RPBE//rev-vdW-DF2 predicts that CH3-covered Si-terminated Mo5Si3(110) (1.01 nm² cell) (remark: not checked against measurements; the surface itself rearranges; a forced packing, past saturation) has an integral adsorption energy per adsorbate at 14.9 nm⁻² (negative if bound) of -0.23 eV.
rev-vdW-DF2 predicts that an adlayer of chd on Ru/Si-terminated CsCl-type RuSi(110) (0.97 nm² cell, chd: 1,3-cyclohexadiene) (remark: not checked against measurements; a forced packing, past saturation) has an integral adsorption energy per adsorbate at 4.1 nm⁻² (negative if bound) of -0.33 eV.
rev-vdW-DF2 predicts that NO adsorbed on Al/Ir-terminated IrAl(110) (1.02 nm² cell) (remark: not checked against measurements; at best metastable in rev-vdW-DF2) has an integral adsorption energy per adsorbate at 13.7 nm⁻² (negative if bound) of -1.22 eV.
optB88-vdW//rev-vdW-DF2 predicts that NH3 adsorbed on Ni/Si-terminated NiSi(111) (1.16 nm² cell) (remark: not checked against measurements; at best metastable in rev-vdW-DF2) has an integral adsorption energy per adsorbate at 3.5 nm⁻² (negative if bound) of -0.72 eV, an integral adsorption energy per adsorbate at 4.3 nm⁻² (negative if bound) of -0.58 eV and an integral adsorption energy per adsorbate at 5.2 nm⁻² (negative if bound) of -0.46 eV.